Pd3Au4FeMn (Cm)
functional: BLYP
remark: doubtful: it includes the strain energy of another functional's geometry
mixing energy relative to Mn2Au4Pd3 and Fe2Au4Pd3 in the C2/m structure: -0.651 meV atom⁻¹